Simulation summary

crystal	case	method	remark	result
Si0.5Ge0.5(100)-2×1 surface with one chlorine atom bonded to each end of every dimer	reaction Cl* + SiH3Me → H* + SiH2MeCl (SiH3Me = methylsilane), surface cell area 1.22 nm²	HSE06-D3(BJ)//r²SCAN+rVV10	r2SCAN+rVV10 missed its lab check on barriers; one random arrangement of the alloy	E_a from the adsorbed state 1.19 eV; E_TS − E(separated reactants) 0.95 eV
hydrogen-terminated silicon (110) with one Si-H bond per top-layer atom	etch step (*Si)(*SiH)SiF2 + HCl(g) → (*SiH)SiClF2 + *SiH (HCl breaking the Si-Si back bond; once the site has reacted with 1 HF), cell area 1.25 nm²	HSE06-D3(BJ)//r²SCAN+rVV10	r2SCAN+rVV10 missed its lab check on barriers	energy barrier from the adsorbed reactants to the transition state 1.89 eV; relative TS energy (separated reactants = 0) 1.65 eV; reverse barrier 3.03 eV
bare Ir(111)	reaction NMe2* → MeN=CH2* + H* (ligand's decomposition on a metal; following HNMe2 → NMe2* + H), 1.02 nm² cell	r²SCAN+rVV10	-	E_act 0.38 eV; reverse barrier 0.74 eV
clean Mo(110) surface	reaction triazole → C2H2N3* + H* (by C-H scission; triazole = 1,2,4-triazole), surface cell area 1.12 nm²	RPBE//r²SCAN+rVV10	r2SCAN+rVV10 missed its lab check on barriers	E_a from the adsorbed state 0.63 eV; E_TS − E(separated reactants) -0.15 eV
SiO2(101) (α-cristobalite, OCH3 coverage 4.9 nm⁻²)	reaction BuSH → SBu* + H* (by S-H scission, opening one of the surface's Si-O bonds; BuSH = butanethiol), surface cell area 1.63 nm²	ωB97M-V//r²SCAN+rVV10	r2SCAN+rVV10 missed its lab check on barriers	E_a from the adsorbed state 1.97 eV; E_TS − E(separated reactants) 1.43 eV
otherwise clean AlN(11-20)	reaction NH2* → NH* + H* (decomposition of an adsorbed fragment; the group's H moves to a surface N atom that is three or more bonds from its site, and its N atom bonds to a surface Al atom that is two bonds from its site) at two bonded surface atoms (Al-NH2 and N-H), cell area 1.07 nm²	r²SCAN+rVV10	this method missed its lab check on barriers	barrier height ΔE‡ 1.79 eV; reverse barrier 0.18 eV
clean Cu(111) surface	reaction MeSO3H → CH3O3S* + H* (by C-H scission; MeSO3H = methanesulfonic acid), surface cell area 0.88 nm²	r²SCAN+rVV10	this method missed its lab check on barriers	E_a from the adsorbed state 1.42 eV; E_TS − E(separated reactants) 0.71 eV
amorphous WO3 surface bearing 4.1 OH groups per square nanometer, a model of the native oxide on W metal	reaction RuCpEt(CO)2 → Ru(C5H5)Et(CO)* + CO (RuCpEt(CO)2 = dicarbonyl(cyclopentadienyl)(ethyl)ruthenium), surface cell area 1.46 nm²	r²SCAN+rVV10	this method missed its lab check on barriers; may be too low, as electrons probably enter the slab's coarsely sampled conduction band; one patch of a glass that a learned potential made	E_a from the adsorbed state 1.98 eV; E_TS − E(separated reactants) 1.16 eV